| crystal | space group | method | formation enthalpy [eV atom⁻¹] |
|---|---|---|---|
| SnTi5As6 | C2/m | SevenNet-0 (machine-learned potential) | -0.72 |
| MoWS2Se2 | P-6m2 | optB88-vdW | -0.82 |
| GeSiO4 | P6_3mc | SevenNet-l3i5 (machine-learned potential) | -2.14 |
| NbRuN2 | P4/mmm | DFT (PBE) | -0.14 |
| GaInN2 | P3m1 | BLYP | -0.20 |
| TlYO3 | R32 | DFT (r2SCAN) | -2.27 |
| Pt6Fe2Pr2P | Amm2 | DFT (PBE) | -0.77 |
| PdMg2 | P6_222 | DFT (PBEsol) | -0.51 |